First-principles data

According to r²SCAN+U, PbFe2As2O10H2 [C2/m] has a root mean square displacement (RMSD) of O along the crystallographic a axis at 298 K of 0.099 Å, a root-mean-square displacement of oxygen atoms along b at 298 K of 0.101 Å and an O c-axis RMS displacement at 298 K of 0.099 Å.

At the r2SCAN level, perovskite ScPrO3 shows a root mean square displacement (RMSD) of Pr along the crystallographic a axis at 298 K of 0.067 Å, a root-mean-square displacement of praseodymium atoms along b at 298 K of 0.071 Å, a Pr c-axis RMS displacement at 298 K of 0.070 Å, a root mean square displacement (RMSD) of Sc along the crystallographic a axis at 298 K of 0.062 Å, a root-mean-square displacement of scandium atoms along b at 298 K of 0.061 Å and a Sc c-axis RMS displacement at 298 K of 0.062 Å.

According to r2SCAN, Ca6VN5 [P63/mcm] has a Ca c-axis RMS displacement at 298 K of 0.103 Å, a r.m.s. amplitude of thermal vibration of Ca transverse to the c-axis at T = 298 K of 0.099 Å, a V c-axis RMS displacement at 298 K of 0.092 Å, a r.m.s. amplitude of thermal vibration of V transverse to the c-axis at T = 298 K of 0.067 Å, a N c-axis RMS displacement at 298 K of 0.125 Å and a r.m.s. amplitude of thermal vibration of N transverse to the c-axis at T = 298 K of 0.090 Å.

At the r2SCAN level, BeCdO2 [Pna21] shows a root mean square displacement (RMSD) of Cd along the crystallographic a axis at 298 K of 0.089 Å, a root-mean-square displacement of cadmium atoms along b at 298 K of 0.084 Å, a Cd c-axis RMS displacement at 298 K of 0.088 Å, a root mean square displacement (RMSD) of Be along the crystallographic a axis at 298 K of 0.079 Å, a root-mean-square displacement of beryllium atoms along b at 298 K of 0.075 Å and a Be c-axis RMS displacement at 298 K of 0.076 Å.

According to r²SCAN+rVV10, SmNaSe2 [R-3m] has a Na c-axis RMS displacement at 298 K of 0.129 Å, a r.m.s. amplitude of thermal vibration of Na transverse to the c-axis at T = 298 K of 0.142 Å, a Sm c-axis RMS displacement at 298 K of 0.108 Å, a r.m.s. amplitude of thermal vibration of Sm transverse to the c-axis at T = 298 K of 0.085 Å, a Se c-axis RMS displacement at 298 K of 0.099 Å and a r.m.s. amplitude of thermal vibration of Se transverse to the c-axis at T = 298 K of 0.093 Å.

At the r2SCAN level, Ca2LaRuO6 [Pc] shows a root mean square displacement (RMSD) of Ru along the crystallographic a axis at 298 K of 0.058 Å, a root-mean-square displacement of ruthenium atoms along b at 298 K of 0.057 Å, a Ru c-axis RMS displacement at 298 K of 0.059 Å, a root mean square displacement (RMSD) of O along the crystallographic a axis at 298 K of 0.090 Å, a root-mean-square displacement of oxygen atoms along b at 298 K of 0.089 Å and an O c-axis RMS displacement at 298 K of 0.093 Å.

At the r²SCAN+rVV10 level, LuTlSe2 [R-3m] shows a Tl c-axis RMS displacement at 298 K of 0.151 Å, a r.m.s. amplitude of thermal vibration of Tl transverse to the c-axis at T = 298 K of 0.147 Å, a Lu c-axis RMS displacement at 298 K of 0.101 Å, a r.m.s. amplitude of thermal vibration of Lu transverse to the c-axis at T = 298 K of 0.088 Å, a Se c-axis RMS displacement at 298 K of 0.097 Å and a r.m.s. amplitude of thermal vibration of Se transverse to the c-axis at T = 298 K of 0.094 Å.

At the r²SCAN+U level, CoNi3F8 [C222] shows a root mean square displacement (RMSD) of Ni along the crystallographic a axis at 298 K of 0.090 Å, a root-mean-square displacement of nickel atoms along b at 298 K of 0.089 Å, a Ni c-axis RMS displacement at 298 K of 0.079 Å, a root mean square displacement (RMSD) of Co along the crystallographic a axis at 298 K of 0.109 Å, a root-mean-square displacement of cobalt atoms along b at 298 K of 0.091 Å and a Co c-axis RMS displacement at 298 K of 0.077 Å.

According to r2SCAN, BaBiO4B [C2/m] has a root mean square displacement (RMSD) of Ba along the crystallographic a axis at 298 K of 0.098 Å, a root-mean-square displacement of barium atoms along b at 298 K of 0.101 Å, a Ba c-axis RMS displacement at 298 K of 0.099 Å, a root mean square displacement (RMSD) of Bi along the crystallographic a axis at 298 K of 0.099 Å, a root-mean-square displacement of bismuth atoms along b at 298 K of 0.092 Å and a Bi c-axis RMS displacement at 298 K of 0.093 Å.

At the r2SCAN level, Gd2OSeF2 [P63/m] shows a Gd c-axis RMS displacement at 298 K of 0.066 Å, a r.m.s. amplitude of thermal vibration of Gd transverse to the c-axis at T = 298 K of 0.072 Å, an O c-axis RMS displacement at 298 K of 0.075 Å, a r.m.s. amplitude of thermal vibration of O transverse to the c-axis at T = 298 K of 0.078 Å, a Se c-axis RMS displacement at 298 K of 0.080 Å and a r.m.s. amplitude of thermal vibration of Se transverse to the c-axis at T = 298 K of 0.081 Å.

According to r²SCAN+U, Co2O5P [C2/c] has a root mean square displacement (RMSD) of O along the crystallographic a axis at 298 K of 0.080 Å, a root-mean-square displacement of oxygen atoms along b at 298 K of 0.078 Å and an O c-axis RMS displacement at 298 K of 0.088 Å.

According to r2SCAN, LaBN2 [P-1] has a root mean square displacement (RMSD) of N along the crystallographic a axis at 298 K of 0.081 Å, a root-mean-square displacement of nitrogen atoms along b at 298 K of 0.098 Å and a N c-axis RMS displacement at 298 K of 0.071 Å.